Calculated properties

[r²SCAN+rVV10 with HSE06 band edges] Re(0001) on a TiO2(110) (brookite structure) substrate: electron barrier = 0.52 eV
[r²SCAN+rVV10] vertical ZrSe2/PtSe2 heterostructure of monolayers: binding energy = 14.78 meV/Å², spacing = 3.401 Å, interface dipole = 0.068 eV
[r²SCAN+rVV10] monoclinic Y2MoO6(010) on HfO2(010) [Pbca]: work of separation = 3.18 J/m², shortest distance across = 1.98 Å, interface dipole = -0.37 eV
[r²SCAN+rVV10 with HSE06 band edges] cubic SrSe(100)/cubic Sc2O3(100) stack: valence offset (film less substrate) = 2.45 eV, conduction offset (film less substrate) = -0.30 eV
[r²SCAN with HSE06 band edges] ScNiSi on diamond(111) (remark: this method failed its lab check): electron barrier = 4.02 eV, hole barrier = 1.27 eV
[r²SCAN+rVV10 with HSE06 band edges] L12 NbRh3(110) deposited on rhombohedral LaAlO3(10-14) (remark: this method failed a lab check: a barrier's change between two metals on one substrate): electron barrier = 1.43 eV, hole barrier = 3.81 eV
[r²SCAN+rVV10 with HSE06 band edges] hexagonal K3P(10-10)/orthorhombic Ca2SiO4(010) stack: valence offset (film less substrate) = 3.75 eV, conduction offset (film less substrate) = -1.31 eV
[r2SCAN] Rh3Se8/AlGaN2(000-1) interface: interface energy = 1.95 J/m²